a mean-field microkinetic model on r2SCAN+rVV10//rev-vdW-DF2 (worse than guessing on published processes) run on thermal ALD of nickel films on Ni(111) from Ni(CH2CHCH2)2, with NH3 as the second reactant, doses: 10 Pa for 2 s then 100 Pa for 10 s, with 5 s purges (remark: this model missed its lab check; the model has no sink for the precursor's carbon, so any that stays limits growth; saturation is unsure, as dense layers rebuild the surface; no growth of Ni, with solid C favoured; that may be false, as this functional puts deposition too far uphill) finished: net Ni growth per cycle at 100 °C = 0.00 atoms/nm², net Ni growth per cycle at 200 °C = 0.0096 atoms/nm²
r²SCAN run on Al7BN8 in #8, Mo interstitial defect (Mo(i)), ordered phase of the alloy finished: nearest-neighbor Mo-N distance (charge state +5) = 1.76 Å, nearest-neighbor Mo-N distance (charge state +3) = 1.80 Å, nearest-neighbor Mo-B distance (charge state +2) = 1.95 Å, nearest-neighbor Mo-B distance (charge state +1) = 1.84 Å, nearest-neighbor Mo-B distance (charge state 0) = 1.79 Å, nearest-neighbor Mo-B distance (charge state -1) = 1.83 Å
HSE run on theta-aluminium oxide, vacancy–H complex (Vac(O)–H(i)), charge 0, spin 1/2, on the O site with 3 Al at a mean 1.79 Å, about Cs symmetry, nucleus: Al with 1 H at 1.72 Å and 5 O at 1.85 to 2.01 Å, 3.37 Å from the atom with the most spin (remark: this charge is never the stable one) finished: ∫(ρ↑ − ρ↓) dV over the atom's Voronoi cell = 0.056 electrons, integrated s spin density inside the atomic PAW sphere = 0.026 electrons, p-orbital spin population in the atom's PAW sphere = 0.032 electrons, integrated d spin density inside the atomic PAW sphere = 0.011 electrons
rev-vdW-DF2 run on reaction Zr(cyclo[CCHCHCHCH])(CH3)2(Cp)* → Zr(CH3)2(Cp)* + cyclo[CCHCHCHCH]* on Si-terminated ZrSi2(021) (axes c < a < b) (remark: this method missed its lab check; the path may rise further; only an estimate, as no saddle converged) finished: activation barrier relative to the adsorbed reactant = 1.42 eV